First-principles data

VRuRh6Ir [Cmmm] by r2SCAN => formation energy -0.21 eV per atom
AuO [Pbcn] by r2SCAN => formation energy -0.11 eV per atom
pyrochlore Gd2Hf2O7 by r2SCAN => formation energy -3.80 eV per atom
ZrAuTl [F-43m] by r2SCAN => formation energy -0.36 eV per atom